| crystal | space group | functional | computed energy gap [eV] |
|---|---|---|---|
| MgSc2GeN4 | I-42m | r2SCAN+D3(BJ) | 3.25 |